SrLa3Te4 (Pm-3m), (100)-oriented surface by r2SCAN meta-GGA -> surface energy 0.44 J/m²
PtSc6N4 (I4/mmm), (110) surface by r2SCAN meta-GGA -> surface energy 1.17 J/m²
cinnabar-type HgSe, (10-12)-oriented surface by r²SCAN+rVV10 -> surface energy 0.36 J/m²
BeInAsTe (R3m), (11-20)-oriented surface by r²SCAN+rVV10 -> surface energy 0.59 J/m²
Na4AgAlTe4 (Pbca), (001)-oriented surface by r²SCAN+rVV10 -> surface energy 0.35 J/m²
NdWN3 (Pna21), (100)-oriented surface by r2SCAN meta-GGA -> surface energy 1.35 J/m²
LiScO2 (I41/amd), (100)-oriented surface by r2SCAN meta-GGA -> surface energy 1.05 J/m²
AgGaSi2As2P2 (C2), (021) surface by r2SCAN meta-GGA (remark: may be polar) -> surface energy 0.71 J/m²
Hf2TiNb3O9N3 (P21), (301)-oriented surface by r2SCAN meta-GGA -> surface energy 1.52 J/m²
Na2Cd3SnO6 (Fddd), (102)-oriented surface by r2SCAN meta-GGA -> surface energy 0.82 J/m²
SiS2F12 (R-3), (10-14)-oriented surface by r²SCAN+rVV10 -> surface energy 0.17 J/m²
Cs2BeSnTe4 (Fddd), (001)-oriented surface by r²SCAN+rVV10 -> surface energy 0.14 J/m²
NaMgScSe3 (R3m), (11-20)-oriented surface by r2SCAN meta-GGA -> surface energy 0.63 J/m²
Ba4Pt11In (R3m), (10-14)-oriented surface by r2SCAN meta-GGA -> surface energy 1.01 J/m²
La2SnS5 (Pbam), (010)-oriented surface by r²SCAN+rVV10 -> surface energy 0.63 J/m²
GaGeSe (P-3m1), (10-12)-oriented surface by r²SCAN+D4 -> surface energy 0.85 J/m²